First-principles data

the reaction Ru(C2H5)Cp(CO)2* → Ru(C2H5)Cp(CO)* + CO* on Ru(0001) precovered with 1.3 (Cp) per nm², 1.59 nm² cell
functional: r2SCAN+rVV10//rev-vdW-DF2
remark: the same calculation in rev-vdW-DF2 missed its lab check on clean surfaces' barriers
activation barrier from the adsorbed reactant: 0.08 eV
energy of the transition state relative to the gas-phase reactant: -3.15 eV
energy of the transition state less that on the clean surface, both relative to the gas: 0.02 eV

the reaction Mo(PF)F* → MoF* + PF* on Mo(110)
functional: RPBE//rev-vdW-DF2
activation barrier from the adsorbed reactant: 0.70 eV